With SOGGA, we obtain for PtNi$_6$Au [P4/mmm, tetragonal] a theoretical band gap of 0.00 eV.